DFT results

zinc blende Ge0.5Si0.5, nickel interstitial, ordered cell, neutral defect by r2SCAN + T-matrix (remark: not checked against measurements; the real, disordered material conducts heat much less well; rough, as an atom is too loosely held to be harmonic) => first (lowest) phonon-scattering resonance frequency, from phase shifts, whether sharp or broad 1.7 THz
wurtzite GaN, pair made of the gallium vacancy and substitutional magnesium on the gallium site, N↑ − N↓ equivalent to 2 μB at q = 0 and 3 μB at q = -1, higher-lying local minimum at q = 0 by r2SCAN (remark: may be a broken-symmetry spin state; the spin is unsure; such values missed their lab check) => luminescence band width at 0 K for capture of an electron by the defect with charge 0 0.32 eV
a-In–Ga–Zn–O with cation ratio In:Ga:Zn = 3:2:1, O atom (bonded to 2 Ga and 1 Zn; 3.52 Å from the defect) at interstitial H (charge +1; as a hydroxyl; nearest metals Ga at 2.4 Å, Zn at 2.5 Å, Ga at 2.8 Å, Zn at 2.9 Å and Ga at 3.1 Å) by r2SCAN (remark: not checked against measurements; a learned potential made the glass; without the cell's charged background, about 0.2 eV higher per unit of positive charge; with the core hole its sign may differ) => ΔE_B(O 1s, initial state) with respect to the pristine-film O average 0.28 eV, O 1s binding energy shift in the initial-state approximation, relative to the same atom without the defect -0.04 eV
one Ni atom adsorbed on the Ti(0001) slab with an applied equibiaxial tensile strain of 1.5% by PBEsol (remark: not checked against measurements; the adatom is metastable, as it's lower once it enters or rearranges the surface) => hopping barrier along the easiest diffusion direction 0.185 eV
amorphous Ti36Al54N10, melt-quenched by r2SCAN on PBEsol geometries (remark: a learned potential made the glass) => estimated proportion of the projected density of states (PDOS) at E_F due to Ti 88 %, estimated proportion of the projected density of states (PDOS) at E_F due to Al 10 %, estimated proportion of the projected density of states (PDOS) at E_F due to N 2 %
a-In–Ga–Zn–O with cation ratio In:Ga:Zn = 2:3:1, O atom (bonded to 2 Ga and 1 Zn; 2.47 Å from the defect) at interstitial H (charge +1; as a hydroxyl; nearest metals Ga at 2.5 Å, Ga at 2.6 Å, Ga at 2.6 Å, Zn at 2.7 Å and In at 2.8 Å) by HSE06 on r2SCAN geometries (remark: such values missed their lab check; a learned potential made the glass) => C_Q(¹⁷O) 6.00 MHz
3C-GaP, substitutional gold on the gallium site, charge +1, spin 3/2, about Td symmetry, nucleus: Ga with 4 P at 2.36 Å, 9.44 Å from the atom with the most spin, mean of 4 alike by PBEsol on HSE06 geometries (remark: the ground state is unsure; a mean over unlike nuclei or directions; not a gapped ground state in this method; the isotropic part lacks core polarization) => ⁶⁹Ga isotropic hyperfine coupling -1.05 MHz, dipolar hyperfine coupling T(⁶⁹Ga) (A∥ = A_iso + 2T) 0.04 MHz
additional magnesium atom in the amorphous Ga2O3 matrix, charge +2, Fermi level at the gap centre, ⟨lowest-energy site⟩ averaged over the simulation cells by r2SCAN+rVV10 on r2SCAN geometries (remark: not checked against measurements; a learned potential made the glass) => solution energy with bulk magnesium as the reference state -5.14 eV, dissolution energy with respect to a free Mg atom -6.95 eV